{"formula": "amorphous In-Ga-Zn oxide (In:Ga:Zn = 3:1:2)", "case": "O atom (bonded to 1 In and 2 Zn; to 1 In and 3 Zn without the defect; 1.72 Å from the defect) at interstitial H (charge -1; as a hydroxyl; nearest metals Zn at 2.4 Å, Zn at 2.4 Å, Zn at 2.5 Å, In at 2.8 Å and In at 2.9 Å)", "xc": "r2SCAN meta-GGA", "remark": "such values missed their lab check; a learned potential made the glass; metals trap two of the electrons, and in HSE06 such forms are almost never as stable as charge +1", "quadrupole coupling C_Q of ¹⁷O [MHz]": 3.48, "field-gradient asymmetry η": 0.66}
{"formula": "amorphous mixed oxide of indium, gallium and zinc in the atomic proportions 1:1:2", "case": "O atom (bonded to 2 In and 2 Zn; 3.15 Å from the defect) at an O vacancy holding one H (charge -1; as H on metal; the missing O was bonded to 2 In and 2 Zn; nearest metals Zn at 1.6 Å, In at 1.9 Å, Zn at 2.3 Å, In at 2.8 Å and Zn at 3.5 Å)", "xc": "HSE06 on r2SCAN geometries", "remark": "such values missed their lab check; a learned potential made the glass; metals trap two of the electrons, and in HSE06 such forms are almost never as stable as charge +1", "quadrupole coupling C_Q of ¹⁷O [MHz]": 1.53}
{"formula": "amorphous In-Zn oxide (In:Zn = 2:1)", "case": "O atom (bonded to 2 In and 2 Zn; 2.71 Å from the defect) at interstitial H (charge -1; as H on metal; nearest metals Zn at 1.6 Å, Zn at 1.7 Å, In at 3.0 Å, Zn at 3.3 Å and In at 3.4 Å)", "xc": "LAK on r2SCAN geometries", "remark": "such values missed their lab check; a learned potential made the glass; usually not the lowest form at this charge", "quadrupole coupling C_Q of ¹⁷O [MHz]": 1.17}
{"formula": "amorphous InGaZnO4 of low density (5.53 g/cm³)", "case": "O atom (bonded to 3 Ga at 1.80 to 1.95 Å), defect-free, quenched sample 7", "xc": "r2SCAN meta-GGA", "remark": "such values missed their lab check; a learned potential made the glass", "quadrupole coupling C_Q of ¹⁷O [MHz]": 4.69, "field-gradient asymmetry η": 0.26}
{"formula": "amorphous mixed oxide of indium, gallium and zinc in the atomic proportions 1:1:4", "case": "O atom (bonded to 2 In and 2 Zn at 1.90 to 2.51 Å), quenched sample no. 2, free of defects", "xc": "LAK on r2SCAN geometries", "remark": "such values missed their lab check; a learned potential made the glass; the sign means little, as η is near 1", "quadrupole coupling C_Q of ¹⁷O [MHz]": -2.44}
{"formula": "amorphous gallium zinc oxide with an atomic Ga:Zn ratio of 1:2", "case": "O atom (bonded to 1 Ga and 2 Zn; 2.84 Å from the defect) at interstitial H (charge -1; as H on metal; nearest metals Zn at 1.6 Å, Zn at 1.7 Å, Zn at 2.9 Å, Ga at 3.0 Å and Zn at 3.2 Å)", "xc": "LAK on r2SCAN geometries", "remark": "such values missed their lab check; a learned potential made the glass; usually not the lowest form at this charge", "quadrupole coupling C_Q of ¹⁷O [MHz]": 4.33}
{"formula": "amorphous indium gallium oxide with an atomic In:Ga ratio of 3:1", "case": "O atom (neighbours Ga at 1.81 Å (which has 4 O), In at 2.12 Å (5 O), In at 2.16 Å (5 O); 3.39 Å from the defect) at an O vacancy (charge 0; the missing O was bonded to 4 In; nearest metals In at 1.9 Å, In at 2.1 Å, In at 2.3 Å, In at 3.0 Å and Ga at 3.2 Å)", "xc": "LAK on r2SCAN geometries", "remark": "such values missed their lab check; a learned potential made the glass; it may ionize in a larger cell", "quadrupole coupling C_Q of ¹⁷O [MHz]": 4.85, "field-gradient asymmetry η": 0.26}
{"formula": "amorphous In-Ga-Zn oxide (In:Ga:Zn = 3:1:1)", "case": "O atom (bonded to 1 In and 3 Zn at 1.98 to 2.17 Å), defect-free, quenched sample 4", "xc": "LAK on r2SCAN geometries", "remark": "such values missed their lab check; a learned potential made the glass", "quadrupole coupling C_Q of ¹⁷O [MHz]": 2.14}
{"formula": "amorphous In2O3", "case": "O atom (bonded to 3 In; 3.13 Å from the defect) at interstitial H (charge -1; as a hydroxyl; nearest metals In at 2.3 Å, In at 2.6 Å, In at 2.7 Å, In at 2.8 Å and In at 3.0 Å)", "xc": "r2SCAN meta-GGA", "remark": "such values missed their lab check; a learned potential made the glass; it may ionize in a larger cell; metals trap two of the electrons, and in HSE06 such forms are almost never as stable as charge +1; includes a lasting rearrangement of the glass", "quadrupole coupling C_Q of ¹⁷O [MHz]": 4.67, "field-gradient asymmetry η": 0.47}
{"formula": "amorphous gallium zinc oxide with an atomic Ga:Zn ratio of 2:1", "case": "O atom (bonded to 3 Ga and 1 Zn at 1.82 to 2.25 Å), quenched sample no. 2, free of defects", "xc": "r2SCAN meta-GGA", "remark": "such values missed their lab check; a learned potential made the glass", "quadrupole coupling C_Q of ¹⁷O [MHz]": -3.51, "field-gradient asymmetry η": 0.77}
{"formula": "amorphous mixed oxide of indium, gallium and zinc in the atomic proportions 2:2:1", "case": "O atom (bonded to 1 In, 1 Ga and 1 Zn; to 2 In and 1 Ga without the defect; 3.59 Å from the defect) at interstitial H (charge -1; as a hydroxyl; nearest metals Ga at 2.4 Å, In at 2.6 Å, In at 2.6 Å, In at 2.6 Å and In at 2.9 Å)", "xc": "LAK on r2SCAN geometries", "remark": "such values missed their lab check; a learned potential made the glass; it may ionize in a larger cell; metals trap two of the electrons, and in HSE06 such forms are almost never as stable as charge +1", "quadrupole coupling C_Q of ¹⁷O [MHz]": 4.56}
{"formula": "amorphous mixed oxide of indium, gallium and zinc in the atomic proportions 4:1:1", "case": "O atom (bonded to 2 In and 1 Zn at 1.93 to 2.08 Å), quenched sample no. 1, free of defects", "xc": "HSE06 on r2SCAN geometries", "remark": "such values missed their lab check; a learned potential made the glass", "quadrupole coupling C_Q of ¹⁷O [MHz]": 5.30}
{"formula": "amorphous In-Ga oxide (In:Ga = 1:1)", "case": "O atom (bonded to 1 In and 2 Ga; 3.28 Å from the defect) at an O vacancy holding one H (charge -1; as H on metal; the missing O was bonded to 1 In and 2 Ga; nearest metals In at 1.5 Å, Ga at 1.7 Å, Ga at 2.7 Å, Ga at 3.5 Å and In at 3.7 Å)", "xc": "HSE06 on r2SCAN geometries", "remark": "such values missed their lab check; a learned potential made the glass; metals trap two of the electrons, and in HSE06 such forms are almost never as stable as charge +1", "quadrupole coupling C_Q of ¹⁷O [MHz]": 5.37}
{"formula": "amorphous In-Ga-Zn oxide (In:Ga:Zn = 1:3:6)", "case": "O atom (bonded to 1 Ga and 2 Zn; 3.70 Å from the defect) at an O vacancy holding two H (charge +2; as one H on metal and a hydroxyl; the missing O was bonded to 1 In, 1 Ga and 2 Zn; nearest metals Ga at 1.9 Å, Zn at 2.0 Å, Zn at 2.2 Å, In at 3.1 Å and Ga at 3.5 Å)", "xc": "HSE06 on r2SCAN geometries", "remark": "such values missed their lab check; a learned potential made the glass", "quadrupole coupling C_Q of ¹⁷O [MHz]": 4.29}
{"formula": "amorphous gallium zinc oxide with an atomic Ga:Zn ratio of 5:1", "case": "O atom (bonded to 3 Ga; 3.73 Å from the defect) at interstitial H (charge -1; as a hydroxyl; nearest metals Zn at 2.4 Å, Ga at 2.4 Å, Ga at 2.9 Å, Ga at 3.1 Å and Ga at 3.6 Å)", "xc": "r2SCAN meta-GGA", "remark": "such values missed their lab check; a learned potential made the glass; metals trap two of the electrons, and in HSE06 such forms are almost never as stable as charge +1; includes a lasting rearrangement of the glass", "quadrupole coupling C_Q of ¹⁷O [MHz]": 5.49, "field-gradient asymmetry η": 0.37}
{"formula": "amorphous In-Zn oxide (In:Zn = 1:1)", "case": "O atom (bonded to 2 In and 3 Zn; 3.18 Å from the defect) at an O vacancy holding one H (charge -1; as H on metal; the missing O was bonded to 2 In and 1 Zn; nearest metals In at 1.6 Å, In at 1.8 Å, Zn at 2.3 Å, In at 3.2 Å and In at 3.3 Å)", "xc": "LAK on r2SCAN geometries", "remark": "such values missed their lab check; a learned potential made the glass; the structure isn't a minimum in HSE06; it may ionize in a larger cell; metals trap two of the electrons, and in HSE06 such forms are almost never as stable as charge +1", "quadrupole coupling C_Q of ¹⁷O [MHz]": -1.87}